Ba4SbP [Cmcm] by r2SCAN+SOC (remark: doubtful: the cell and its end members may not have kept one structure) → energy of mixing from Ba2Sb and Ba2P in the I4/mmm structure 27.14 meV/atom